Calculated properties

At the PBEsol level, CuGaO2 [R-3m] (on the lattice of CuInO2) shows an elastic constant C44 of 35.83 GPa.